Computed values

| crystal | space group | system | method | remark | result |
|---|---|---|---|---|---|
| CoTaTe2 | P3m1 | at 300 K | r2SCAN+rVV10 | - | third-order anharmonic force in classically sampled thermal configurations as a percent of the harmonic force 16; percentage share of four-phonon interactions in the scattering of heat-conducting phonons 3; Wigner coherence term as a percentage of total κ$_{L}$ 0.00 |
| zinc-blende CdSe | F-43m | - | r2SCAN+rVV10 and r2SCAN | signs depend on the cell's orientation | piezoelectric coefficient e14 0.21 C/m² |
| Ca$_{3}$N$_{2}$ | C2/m | at a temperature of 300 K | r²SCAN | - | κ$_{L}$ 3.0 W/(m K); phonon thermal conductivity of the isotopically pure crystal 3.0 W/(m K); polycrystalline lattice thermal conductivity (100 nm grain size) 2.6 W/(m K); lattice thermal diffusivity α$_{L}$ 1.4 mm²/s; heat capacity at constant volume (C$_{v}$) 2.08 MJ/(m³ K); heat-capacity-weighted anharmonic linewidth (% of frequency) 4.2 |
| CuGa$_{2}$AsS$_{2}$ | I$\bar{4}$m2 | - | HSE06 + SOC | - | Seebeck coefficient S (undoped, DOS scattering, 600 K) -951 μV/K; Seebeck coefficient S (undoped, DOS scattering, 900 K) -634 μV/K |